Simulation summary

Calculations on an atomically thin sheet of V₃TaTe₈ [R3̄m] (2 layers) with r2SCAN+D3(BJ) yield a calculated band gap of 0.0 eV.
Calculations on Pt₂Se₃Te [P2₁/m] with r2SCAN+D3(BJ) yield a calculated band gap of 0.0 eV.